Calculations on monoclinic YSc₂In₃Se₆ (C2/m, No. 12) with DFT-HSE06 yield a mh* (harmonic average over directions) of 0.212 m₀ and a ScInSe₂–YInSe₂ mixing energy (R-3m endmembers as reference) of 5.123 meV atom⁻¹.

Calculations on orthorhombic Si₂CN₄ (Aea2, No. 41) (under biaxial strain of -0.5% in the (001) plane) with DFT-r2SCAN yield an ε(0) of 6.3.